DFT results

DFT-r2SCAN predicts that NbTiC2 (R-3m, No. 166) has a bulk modulus of 287 GPa.
PBEsol+DMFT at 600 K with a fixed double counting, paramagnetic gives Ti4CaK4Te9 (P3m1, No. 156) (double counting: fixed, kelvin: 600) a paramagnet's gap by DMFT of 0.0 eV, a mass enhancement by DMFT of 2.10, an electronic heat capacity coefficient γ by DMFT, per formula unit of 137.7 mJ/(mol K²), a paramagnet's largest lasting local moment along one axis by DMFT of 1.10 μB and a largest instantaneous local moment along one axis by DMFT of 1.79 μB.
r²SCAN+rVV10 gives Pt3GeSe5 (P21/m, No. 11) a net moment of 0.00 μB/atom.
DFT-r2SCAN gives Sr2LaSi (P21/c) an energy of formation of -0.40 eV/atom.